AcTiO3 in Pnma, wavelength: 633, thickness: 10
functional: DFT (r2SCAN)
redness (a*): 6
CIE b*: -8
C*: 10
solar absorptance αs (flat surface): 69 %
luminous transmittance in daylight (10 nm film): 90 %

ScZrNbMoC4 in P3m1
functional: DFT (r2SCAN)
crystallographic density Dx: 6.67 g/cc
cohesive energy: 7.15 eV atom⁻¹
DOS(EF): 0.235 per eV per atom

patronite vanadium tetrasulfide in C2/c
functional: hybrid DFT (HSE06)
theoretical smallest direct gap: 2.75 eV
experiment: band gap = 1.0 eV (approximate)

Ag12Al17 in I-43m
functional: DFT (r2SCAN)
crystallographic density Dx: 5.95 g/cc
formation energy ΔEcp relative to the most competing phases: 111 meV per atom
cohesive energy: 3.22 eV atom⁻¹
DOS(EF): 0.33 per eV per atom

Al2SnO5 in Cmcm
functional: DFT (r2SCAN)
K0: 187 GPa

M'-yttrium tantalate in P2/c
functional: DFT (r2SCAN)
crystallographic density Dx: 7.53 g/cc
formation energy ΔEcp relative to the most competing phases: -67 meV per atom
cohesive energy: 7.47 eV atom⁻¹
experiment: YTaO4 (M' monoclinic, P2/c): density = 7.55 g/cm³ (lightly doped phosphor)

Ba2SiSb4 in Cm
functional: DFT (r2SCAN)
crystallographic density Dx: 5.55 g/cc
formation energy ΔEcp relative to the most competing phases: 151 meV per atom
cohesive energy: 3.32 eV atom⁻¹
DOS(EF): 0.28 per eV per atom

Mn3Au4O8 in P4_12_12
functional: r2SCAN+U
maximum atomic magnetic moment μ_max: 2.86 μ_B
μ0M: 0.55 T
energy by which FM order is favored over the best competing order: 10 meV per magnetic atom

BaAu2O4 in I41/a
functional: r2SCANh
theoretical smallest direct gap: 2.80 eV
theoretical band gap including spin-orbit coupling: 2.67 eV
crystallographic density Dx: 9.26 g/cc
formation energy ΔEcp relative to the most competing phases: -226 meV per atom

ordered Hg0.5Cd0.5Se in P-4m2, temperature: 300
functional: Boltzmann equation in r2SCAN+rVV10
average κL at 300 K (BTE, r2SCAN): 0.67 W/mK
lattice thermal conductivity along the least conductive direction at 300 K (BTE, r2SCAN): 0.51 W/mK
highest-to-lowest directional ratio of lattice thermal conductivity κl at 300 K obtained by solving the BTE with r2SCAN force constants: 1.47
mode-averaged phonon linewidth normalized by frequency at 300 K in r2SCAN with van der Waals corrections: 6.7 %
coherence fraction κC/(κP + κC) at 300 K from r2SCAN BTE calculations: 12.73 %

NbC in P63/mmc, (10-10) surface
functional: DFT (r2SCAN)
surface energy σ: 2.08 J/m^2
experiment: NbC (Fm-3m): mean surface energy = 2.35 J/m²

LaLuV2O6 in Pmn2_1
functional: r2SCAN+U
net spin moment: 0.00 μ_B/atom

Tl2HgS2 in I4/mmm
functional: r2SCAN+rVV10
ΔEf: -0.24 eV atom⁻¹

Co2Pd3O9 in P-1
functional: DFT (r2SCAN)
K0: 207 GPa

CdAlBiTe in R3m, temperature: 600, bands: hse06, carriers: holes, doping: 19
functional: AMSET without the carriers' screening of phonons (r2SCAN's bands fitted to HSE06's, with spin-orbit coupling)
thermoelectric power from AMSET for 10¹⁹ holes/cm³ at 600 K: 183 uV/K
p-type PF_max (AMSET, 600 K): 11.8 μW/(cm K²)
p-type PF_max (AMSET, best axis, 600 K): 14.5 μW/(cm K²)
thermoelectric power factor (PF) anisotropy ratio, best/worst axis, with hole doping optimized for the best axis (AMSET, T = 600 K): 2.3
peak p-type ZT at 600 K with an assumed lattice thermal conductivity: 0.40

YMo2Si in Cmcm
functional: DFT (r2SCAN)
ΔEf: -0.31 eV atom⁻¹